Within DFT (PBEsol), the (100) surface of Ni6PdPt2 (P4_2/mnm, no. 136) (15.3 Å film) is found to have an average DOS within approximately ±0.2 eV of the Fermi level of 1.603 states/eV per atom, a spin polarization near the Fermi level of -69.15 % and a largest atomic spin magnetic moment of 0.860 μ_B.